With r²SCAN with spin–orbit coupling, we obtain for free holes in hexagonal Sn₃Rh₉Y₃Si₂ (space group P6̄2m, no. 189) (remark: The undoped crystal's own electrons and holes change the coefficient by 10 μV/K or more up to 10²¹ per cm³ at 300 K, up to 10²¹ at 600 K and up to 10²¹ at 900 K, and the second set's often at heavier doping and lower temperature too. Those values, of which some even have their sign reversed, hang on the overlap, and on giving electrons and holes the same relaxation time. HSE06 gives these bands no gap) a highest power factor over relaxation time (300 K) of 0.62 ×10¹⁰ W/(m K² s), a highest power factor over relaxation time (600 K) of 1.2 ×10¹⁰ W/(m K² s) and a highest power factor over relaxation time (900 K) of 0.75 ×10¹⁰ W/(m K² s). Calculations on GaTi₄C₃ MAX phase with r²SCAN yield a rms displacement along one axis at 298 K (Ti) of 0.052 Å, a rms displacement along one axis at 298 K (Ga) of 0.094 Å and a rms displacement along one axis at 298 K (C) of 0.059 Å. Calculations on orthorhombic CdAg₂SiSe₂S₂ (space group Fmm2, no. 42) with r²SCAN (remark: signs depend on the cell's orientation) yield a piezoelectric strain coefficient (d15) of -12.8 pC/N, a piezoelectric strain coefficient (d24) of 16.2 pC/N, a piezoelectric strain coefficient (d31) of -4.9 pC/N, a piezoelectric strain coefficient (d32) of 4.8 pC/N and a piezoelectric strain coefficient (d33) of 0.2 pC/N. Calculations on CIPS (InCuP₂S₆) with r²SCAN yield a powder d of 5.45 pm/V, a largest d with pump and harmonic polarised alike of 8.40 pm/V and a Miller ratio of 0.034 pm/V.